DFT results

Crystal, System, Functional, Remark, Result
near-interface As-Ga3 dangling bond for HfO2 on GaAs(110), "1.2 Å into the GaAs from interface 2, the lower (110) face of GaAs against HfO2, total charge +1, reaction: among the atoms of As-H + H on an anion, a step that breaks As-H and O-H and forms As-H and As-H", hybrid DFT (HSE06), one path at one site in one model; not checked against measurements, "initial-state energy relative to an isolated neutral dangling bond, gas-phase H2 and a hole at the valence-band maximum of GaAs -0.66 eV"
As dangling bond (backed by two Ga and one As) near the interface of Al2O3 on As-terminated GaAs(001), "1.2 Å into the GaAs from interface 1, the upper As-terminated (001) face of GaAs against Al2O3, total charge +1, reaction: As-H + H in a bond of the channel → bare As + H2", hybrid DFT (HSE06), one path at one site in one model; the bonds that change differ from those named; an end point may not be fully relaxed; not checked against measurements, "initial-state energy relative to an isolated neutral dangling bond, gas-phase H2 and a hole at the valence-band maximum of GaAs -0.56 eV; final-state energy relative to the isolated neutral dangling bond, gas-phase H2 and a hole at the GaAs VBM 0.93 eV"